Simulation summary

## chalcopyrite GaAgSe2 (space group I-42d, #122), (110) surface, outermost layer Se, subsurface AgGa
r²SCAN results
outer atoms move out from slab middle (Se): 0.41 Å

## Cu3Ca2Si (space group Cm, #8), (20-1) surface, outermost layer Ca, subsurface Si
r²SCAN results
work function: 2.8 eV

## antifluorite Li2O, vacant Li site
HSE06 results
remark: further charges may be stable
transition level above valence band (0/-1): 0.66 eV
transition level below conduction band (0/-1): 5.99 eV

## wurtzite GaN, substitutional Zn on the Ga site adjacent to a vacant Ga site
r²SCAN results
remark: Zn_Ga–v_Ga can rearrange into a lower defect
binding energy (positive if they attract) (Zn_Ga(-1) + v_Ga(0) → Zn_Ga–v_Ga(-1)): 0.06 eV
binding energy (positive if they attract) (Zn_Ga(-1) + v_Ga(-1) → Zn_Ga–v_Ga(-2)): -0.20 eV
binding energy (positive if they attract) (Zn_Ga(-1) + v_Ga(-2) → Zn_Ga–v_Ga(-3)): -0.56 eV